## LiPaO3 in R-3m, (10-11) surface
r²SCAN+rVV10 results
surface energy: 1.08 J/m2

## SrFe2As2 in I4/mmm, (103) surface
r2SCAN meta-GGA results
surface energy: 0.71 J/m2

## BiHgO2Cl in C2/c, (110) surface
r²SCAN+D4 results
surface energy: 0.43 J/m2

## Ba3Nb2O7(O2) in Cm, monoclinic, (110)-oriented surface
r2SCAN meta-GGA results
surface energy: 0.60 J/m2

## (212) CaHf4O9 surface in P-1, triclinic
r2SCAN meta-GGA results
surface energy: 1.02 J/m2

## Li2WReN4 in Pmma, (100) surface
r2SCAN meta-GGA results
surface energy: 1.17 J/m2

## Cd30SnSe21S11 in Cm, (010) surface
r²SCAN+rVV10 results
remark: perhaps lowered by a distortion
surface energy: 0.72 J/m2

## niobium tetratelluride (NbTe4) in P4/mcc, tetragonal, (210)-oriented surface
r²SCAN+rVV10 results
surface energy: 0.31 J/m2

## Li6TlSn8Br24 in C2, (100) surface
r2SCAN meta-GGA results
surface energy: 0.06 J/m2

## Zr5Al3C in P63/mcm, (21-30) surface
r2SCAN meta-GGA results
surface energy: 1.86 J/m2

## Ca2YNiGa3 in Imm2, (001) surface, no spin
DFT (PBEsol) results
surface energy: 0.52 J/m2

## (11-1) CuTaO3 surface in P21/c, monoclinic
r²SCAN+U+rVV10 results
surface energy: 1.01 J/m2

## caesium metaborate (CsBO2) in R-3c, rhombohedral, (11-20)-oriented surface
r²SCAN+rVV10 results
surface energy: 0.43 J/m2

## (010) InGaSb2 surface in Pna21, orthorhombic
r2SCAN meta-GGA results
surface energy: 0.43 J/m2

## LiNi3Sn2 in Pnnm, (001) surface, no spin
r2SCAN meta-GGA results
surface energy: 1.06 J/m2

## BiCu16Zn8Si7Te31I in Cm, (111) surface
r2SCAN meta-GGA results
remark: may be polar
surface energy: 0.34 J/m2